DFT results

1. NaLiRu2S6 in C2, no. 5: DFT (r2SCAN) calculated electronic band gap 0.51 eV